Computed values

DFT-r2SCAN run on Mn3Ge (Pm-3m), spins parallel finished: mean density of states in a window of roughly ±0.2 eV centred on EF = 0.626 states/eV per atom, mean magnitude of the group velocity on the Fermi surface = 2.639 10⁵ m/s, spin polarization near EF = -41.74 %, largest single-site spin moment (m_max) = 3.104 μB; vs observed: Mn3Ge (hexagonal, P63/mmc): ordered moment = 2 μB (for Mn, neutron diffraction)
PET-OMAD-S+D3(BJ) (machine-learned potential) run on AsGaIn5Sb5 (P3m1, trigonal) finished: cell volume per atom = 31.4 Å3/atom